Calculations on Cu$_{3}$AgPt in #160 with HSE06 hybrid DFT yield a calculated VBM–CBM gap of 0.00 eV.

Calculations on CdZnSnSe4 in I-4 (+2% biaxial strain in the (001) plane) with PBEsol+D3(BJ) yield a cell volume per atom of 25.5 Å3/atom.

With r2SCAN meta-GGA, we obtain for Ga$_{2}$PtCuSr in #119 a calculated density of 8.227 g/cm3, an average distance from each atom to its closest neighbor of 2.669 angstrom, a length of lattice vector c of 10.28 angstrom and a mean Ga-site bond distance (CN = 5) of 2.541 angstrom.

Calculations on AlGa$_{2}$NP$_{2}$ in #44 (-3% biaxial strain in the (001) plane) with PBEsol on HSE06 bands+SOC yield an orientation-averaged electron mobility at 300 K of 1437 cm² V⁻¹ s⁻¹, a μ$_{n}$ (∥ strain plane, avg., 300 K) of 1264 cm² V⁻¹ s⁻¹, an out-of-plane component of the electron mobility μ$_{n}$ under in-plane strain (300 K) of 1782 cm² V⁻¹ s⁻¹, a direction-averaged hole drift mobility at 300 K of 153.5 cm² V⁻¹ s⁻¹ and a hole drift mobility perpendicular to the plane of strain (T = 300 K) of 64.57 cm² V⁻¹ s⁻¹.

With HSE06 hybrid DFT, we obtain for aluminium monotelluride (AlTe) in #225 a density of electronic states g(E) within roughly 0.4 eV on either side of the Fermi level of 0.347 states/eV per atom.

Calculations on NiPdGe in #129 with DFT (PBEsol) yield a ρ$_{ph}$(300 K) in the ab plane of 11.56 μΩ·cm, a phonon resistivity ρ$_{ph}$ parallel to c at T = 300 K of 12.45 μΩ·cm, an EPC constant λ of 0.119 and a mean free path of electrons at 300 K of 25.31 nm.

Calculations on GeSiC2 in P-4m2 (+3% biaxial strain in the (001) plane) with r2SCAN meta-GGA yield a cell volume per atom of 11.5 Å3/atom.

With r2SCAN meta-GGA, we obtain for W$_{3}$Ti$_{2}$Ta in #38 a formation energy per atom of -0.02 eV per atom.